Simulation summary

At the TPSS level, Sn5Al3Pt4 [P-43m] (remark: doubtful: it includes the strain energy of another functional's geometry) shows a formation energy referenced to the Fm-3m phases of PtSn2 and PtAl2 of 3.231 meV atom⁻¹.